Computed values

NbMoN2 in P-6m2; r2SCAN meta-GGA; DOS within ~0.2 eV of EF: 0.387 states/eV per atom
VTiO4 in Cmmm, #65; PBE+U; DOS within ~0.2 eV of EF: 0.387 states/eV per atom; spin polarisation near the Fermi level: 100 %; maximum local spin moment: 1.068 Bohr magnetons